{"formula": "orthorhombic V3GaO", "sg": "Cmcm", "xc": "r²SCAN", "formation enthalpy [eV atom⁻¹]": -0.98}
{"formula": "betaII-Li2ZnSiO4", "case": "spin polarization neglected", "xc": "r²SCAN", "formation enthalpy [eV atom⁻¹]": -2.50}
{"formula": "monoclinic TlBiS2", "sg": "P2_1/c", "xc": "HSE06", "formation enthalpy [eV atom⁻¹]": -0.36}
{"formula": "rhombohedral Mg4Cd12Te15Se", "sg": "R3m", "xc": "HSEsol", "formation enthalpy [eV atom⁻¹]": -0.67}
{"formula": "cubic Ca24Ti3SnO32", "sg": "Pm-3m", "xc": "r2SCANh", "formation enthalpy [eV atom⁻¹]": -3.21}
{"formula": "monoclinic MnGe2Se4", "sg": "Cc", "xc": "r²SCAN", "formation enthalpy [eV atom⁻¹]": -0.40}
{"formula": "BaGe3SiO9", "sg": "P-6c2", "xc": "r²SCAN", "formation enthalpy [eV atom⁻¹]": -2.30}
{"formula": "tetragonal Ti3PdZn2", "sg": "P4mm", "xc": "PBEsol", "formation enthalpy [eV atom⁻¹]": -0.34}
{"formula": "CdBeS2", "sg": "I-42d", "xc": "r2SCAN+rVV10", "formation enthalpy [eV atom⁻¹]": -0.98}
{"formula": "Li4Ti7O16", "sg": "Pnnm", "xc": "r2SCAN+U", "formation enthalpy [eV atom⁻¹]": -3.10}
{"formula": "monoclinic K2B2S7", "sg": "C2/c", "xc": "r2SCAN+rVV10", "formation enthalpy [eV atom⁻¹]": -0.78}
{"formula": "monoclinic Zn16AsO15", "sg": "Cm", "xc": "B3LYP", "formation enthalpy [eV atom⁻¹]": -1.49}
{"formula": "rhombohedral Ta2W2O11", "sg": "R-3m", "xc": "r2SCAN+rVV10", "formation enthalpy [eV atom⁻¹]": -2.65}
{"formula": "orthorhombic Cu2MgIn2S5", "sg": "C222_1", "xc": "r²SCAN", "formation enthalpy [eV atom⁻¹]": -0.83}
{"formula": "tetragonal CuO2", "sg": "P4_2/mnm", "xc": "r²SCAN", "formation enthalpy [eV atom⁻¹]": -0.19}
{"formula": "monoclinic In2Te5", "sg": "C2/m", "xc": "r2SCAN+rVV10", "formation enthalpy [eV atom⁻¹]": -0.30, "experiment": "In2Te5 (phase not stated): formation enthalpy -175.3 kJ/mol (298.15 K)"}